crystal, symmetry, case, functional, result, measured
LaAu5Zn, "I-4m2, No. 119", -, PBEsol, density of states within about 0.2 eV of the Fermi level 0.408 states/eV per atom, -
LaNiGe, I41md, -, PBEsol, "resistivity times mean free path, ρλ (in the basal plane) 18.98 10⁻¹⁶ Ω m²; resistivity times mean free path, ρλ (along c) 37.61 10⁻¹⁶ Ω m²; Poisson's ratio (Hill average) 0.351; longitudinal speed of sound in a polycrystal 4.386 km/s; transverse speed of sound in a polycrystal 2.103 km/s; elastic Debye temperature 257.6 K", -
Ba4SeTe3, "Cmmm, No. 65", -, SCAN, hole mass (harmonic mean over directions) 0.434 m_e, -
B1 ZnO, -, "under uniaxial strain of +1.5% in the [001] direction, other dimensions fixed", DD-r2SCANH, calculated band gap 3.0 eV, "unstrained ZnO (hexagonal): band gap = 3.3 eV (298 K, direct, approximate)"